1. bare Cu(111) vs. methylated amorphous SiO2 standing in for SiOCH, σ(Si-CH3) = 2.8 nm⁻², σ(OH) = 1.4 nm⁻², initial uptake of (2,4-dimethylpentadienyl)(ethylcyclopentadienyl)ruthenium after the inhibitor bis(dimethylamino)dimethylsilane (100 Pa; a layer with a one-molecule gap in each cell wherever it stays, which leaves SiOCH with none), precursor at 10 Pa: transition-state theory on rev-vdW-DF2//r²SCAN+rVV10 (no better than guessing on published processes) (remark: this method missed its lab check on sticking probabilities; first steps on ideal surfaces, not a film's selectivity; one patch of a glass that a learned potential made; the slab may have a lower form; this approach missed its lab check on selectivity; uptake on Cu(111) may be too high; uptake on SiOCH may be too low) log10 uptake rate on Cu(111) minus log10 uptake rate on SiOCH at 250 °C 3.9, log10 uptake rate on Cu(111) minus log10 uptake rate on SiOCH at 350 °C 3.1